DFT results

Task: estimate the r2SCAN+rVV10 result for Y3TeSe2 (P-3m1).
Answer: yttrium 4d density of states at the Fermi energy per eV per yttrium atom 0.85, tellurium 5s density of states at the Fermi energy per eV per tellurium atom 0.010, tellurium 5p density of states at the Fermi energy per eV per tellurium atom 0.081 and selenium 4p density of states at the Fermi energy per eV per selenium atom 0.080

Q: What does r2SCAN give for Ba2In15Sn2 (R-3m)?
A: The barium 5d density of states at the Fermi energy per eV per barium atom is 0.37, the indium 5s density of states at the Fermi energy per eV per indium atom is 0.11, the indium 5p density of states at the Fermi energy per eV per indium atom is 0.30, the tin 5s density of states at the Fermi energy per eV per tin atom is 0.097 and the tin 5p density of states at the Fermi energy per eV per tin atom is 0.35.

Task: estimate the r2SCAN result for CuAuZn2 (Pmmn).
Answer: copper 3d density of states at the Fermi energy per eV per copper atom 0.080, gold 5d density of states at the Fermi energy per eV per gold atom 0.063 and zinc 3d density of states at the Fermi energy per eV per zinc atom 0.006

Task: estimate the r2SCAN result for NaVSe2 (R-3m).
Answer: vanadium 3d density of states at the Fermi energy per eV per vanadium atom 0.37 and selenium 4p density of states at the Fermi energy per eV per selenium atom 0.10